Computed values

Bi6Se5 [C2/m] by DFT-PBEsol => elastic Debye temperature 154.4 K
Cs2H2Te [C2/c] by DFT-HSE06 => elastic Debye temperature 77.27 K
PtPd2Al [P4/mmm], at the lattice parameters of PtPd2In by DFT-r2SCAN => elastic Debye temperature 264.3 K
MgCdSe2 [P4/mmm] by DFT (LDA) => elastic Debye temperature 309.6 K
WAu2 [P6/mmm] by DFT-r2SCAN => elastic Debye temperature 235.5 K
InAlAsSb [Pmc21], at the lattice parameters of InAlPSb by DFT-PBEsol => elastic Debye temperature 250.5 K
HfPdCoGa [F-43m] by DFT-r2SCAN => elastic Debye temperature 304.4 K
Ba4Ru2SO7 [C2/m] by DFT-PBEsol => elastic Debye temperature 336.1 K
TiTa2Mo [P4/mmm] by PET-OMat-S (machine-learned potential) => elastic Debye temperature 233.3 K
Ti2Al7 [Fmmm] by DFT-PBEsol => elastic Debye temperature 545.5 K
Cs2Rb2KCuSb2 [R-3m] by DFT-PBEsol => elastic Debye temperature 115.9 K
PbZrN2 [R-3m] by DFT-HSE06 => elastic Debye temperature 447.9 K
ZnY2GeN4 [I-42m] by DFT (LDA) => elastic Debye temperature 313.7 K
Au2Pd3NiIn2 [Amm2] by DFT-PBEsol => elastic Debye temperature 260.1 K
Ta3CuAu2Zn6 [Cmmm] by DFT-PBEsol => elastic Debye temperature 288.4 K
VMo2 [P-3m1] by PET-OMat-S (machine-learned potential) => elastic Debye temperature 413.2 K
SrCa4Bi2O2 [Pmm2] by DFT-PBEsol => elastic Debye temperature 279.6 K
BaAg2ZnSn [Imm2] by DFT-PBEsol => elastic Debye temperature 185.2 K
RbLi2BrCl2 [Immm] by DFT-PBEsol => elastic Debye temperature 228.6 K
Sc3S4 [Cmmm] by DFT (LDA) => elastic Debye temperature 526.0 K
KIrSe2 [R-3m], at the lattice parameters of KIrS2 by DFT-PBEsol => elastic Debye temperature 285.6 K
MgCdZnSe3 [P63mc], pressure: 6 GPa by DFT-PBEsol => elastic Debye temperature 180.5 K
Ag2CuAl [P4/mmm], at the lattice parameters of Ni2CuAl by DFT-HSE06 => elastic Debye temperature 392.1 K
Sc2ZrIn [P4/mmm] by DFT-r2SCAN => elastic Debye temperature 338.5 K